Calculations on a hexagonal WSe2(0001)/hexagonal ZnO(0001)A heterostructure with r2SCAN+rVV10 with HSE06 band edges yield a valence band lineup (WSe2 measured from ZnO) of 0.458 eV and a conduction band lineup (WSe2 measured from ZnO) of -0.648 eV.

With r2SCAN+rVV10, we obtain for cubic PbSe(100) on an orthorhombic Ba2ZnSb2(010) substrate a work of separation per unit area of 0.646 J/m^2, a shortest interatomic distance across the interface of 3.14 Å and an interface dipole of 1.12 eV.

With r2SCAN+rVV10, we obtain for cubic Ag(111) on an orthorhombic CaNb2O6(010) substrate, lattice match 2 (remark: this method failed a lab check: work of separation) a work of separation per unit area of 0.660 J/m^2.

With r2SCAN+rVV10, we obtain for monolayer MgPSe3 stacked on monolayer ZrSeS an E_bind of 12.8 meV/Å², a vdW gap width of 3.43 Å and an interface dipole of -0.100 eV.

With r2SCAN+rVV10 with HSE06 band edges, we obtain for Fm-3m CoSi2(110) on P2/c LuTaO4(010) (remark: this method failed a lab check: a barrier's change between two metals on one substrate) an n-SBH of 0.862 eV and a p-SBH of 4.85 eV.

Calculations on Pm-3m KMgF3(100) on F-43m InAs(100) with r2SCAN+rVV10 with HSE06 band edges yield a valence band lineup (KMgF3 measured from InAs) of -5.61 eV and a conduction band lineup (KMgF3 measured from InAs) of 3.89 eV.

With r2SCAN+rVV10, we obtain for P63mc MgTe(10-10) on R-3 CaPdF6(12-32) a work of separation per unit area of 2.42 J/m^2, a shortest interatomic distance across the interface of 1.85 Å and an interface dipole of -1.61 eV.

Calculations on the SrxPb1−xZrO3 (x = 0.5)/SrSnO3 interface on a (001) PrScO3 substrate with a dielectric-dependent hybrid + SOC (remark: this method failed a lab check: barrier for electrons) yield a conduction band lineup (SrSnO3 measured from Sr0.5Pb0.5ZrO3) of -1.33 eV.